Computed values

Crystal  System  Method  Remark  Result
CH2C(CH)O(a) → CHC(CH)O(a) + H(a) on the Ru(10-15) facet  -  r2SCAN+rVV10//rev-vdW-DF2  not checked against measurements  reaction energy relative to isolated adsorbed species, without coadsorbate interactions -0.01 eV
elementary step cyclo[C(CHCH)CHCHCHCHCH]* → cyclo[C(CCH)CHCHCHCHCH]* + H* on the Mo(110) surface  -  rev-vdW-DF2  not checked against measurements  reaction energy relative to isolated adsorbed species, without coadsorbate interactions -0.64 eV
amorphous SiO2 surface bearing 4.1 OH groups per nm²  reaction AsH3 → AsH2* + H* (with the H going to the surface's O, opening one of the surface's Si-O bonds), in-plane cell area 1.45 nm²  ωB97M-V//r2SCAN+rVV10  not checked against measurements; one patch of a glass that a learned potential made; the slab has a lower form  energy of the adsorbed products relative to the separated reactants 0.65 eV
dissociation step N2H4(ad) → 2 NH2(ad) on Rh(111) initially covered with 1.3 × 10¹⁴ acac per cm²  1.57 nm² cell, acac: acetylacetonate  optB88-vdW//rev-vdW-DF2  not checked against measurements  reaction energy relative to isolated adsorbed species, without coadsorbate interactions -1.13 eV